DFT results

ScPt2Si [Cmcm], (130) surface / DFT-r2SCAN / electron work function: 4.4 eV